Computed values

compound & case & method & remark & ΔE$_f$, charge state -1 [eV] \\
\hline
H interstitial near the Ge(001) interface with GeO$_2$ & 7.7 Å into the Ge from interface 2, bonded to 2 Ge at charge +1 and to 1 Ge at charge -1, E$_F$ at the Ge VBM, vs. H$_2$ molecules & HISS & one site in one model; its depth differs with its charge; not checked against measurements & 2.26 \\